Q: What does r2SCAN give for niobium nitride [#225] (under a constant hydrostatic pressure of 4 GPa, in tension along [100], other stresses relaxed, stress and strain counted from the hydrostatic state) (remark: in r2SCAN the structure is unstable, or nearly so, even before it's strained)?
A: The shortest interatomic distance d(Nb–N) at the highest stress for pairs that were neighbours before straining is 2.15 Å and the maximum Nb–N bond length at peak stress (bonds as defined in the unstrained crystal) is 2.47 Å.